Compound; Space group; Case; Functional; Remark; Result
V3Rh5; Amm2; -; HSE12; -; volume 13.1 Å3/atom
Na2AcYSe4; P2/m; -; DFT (PBEsol); -; "frequency of the lowest Γ-point optical mode (negative values denote imaginary frequencies) 50.98 cm^-1; one-third of the trace of the high-frequency dielectric tensor 5.971; mean long-wavelength refractive index 2.444"
RbSrCaO6I; R3; 10 GPa; PBEsol0; -; volume 13.9 Å3/atom
KTlCu2Br3Cl; P1; -; hybrid DFT (HSE06); doubtful; formation energy referenced to the I222 phases of KTlCu2Cl4 and KTlCu2Br4 2.051 meV per atom
KNaZrCl6; I-4; -; DFT (r2SCAN); -; "one-third of the trace of the high-frequency dielectric tensor 2.848; mean long-wavelength refractive index 1.688; ne − no -0.004"
MgZn3Y2Si4; Fmmm; -; HSE12; -; "average DOS within approximately ±0.4 eV of the Fermi level 0.216 states/eV per atom; highest phonon frequency at q = 0 for the cell used in the calculation 496.9 cm^-1"
Nb2PtAl3; Cmmm; -; DFT (PBEsol); -; volume 15.7 Å3/atom
CaRuPb2O6; R-3; -; HISS; -; calculated band gap 0.00 eV
Pb7Se6Te; R3m; -; DFT (LDA); doubtful: it includes the strain energy of another functional's geometry; formation energy from the elements -0.23 eV atom⁻¹
SrInClBr2; P2_1/m; (001) in-plane biaxial strain of -1.2%; MACE-MPA-0 (machine-learned potential); -; "strain-induced change in total energy 0.782 meV per atom; average of the two in-plane principal stresses (tension taken as positive) -0.286 GPa"
Ra2SrCaBr8; C2/m; uniaxial [010] strain of +1%; DFT (PBEsol); -; "frequency of the lowest Γ-point optical mode (negative values denote imaginary frequencies) 21.65 cm^-1; one-third of the trace of the high-frequency dielectric tensor 3.458; mean long-wavelength refractive index 1.860"
Li2AlInSe4; I-4; -; DFT (PBEsol); -; K0 36 GPa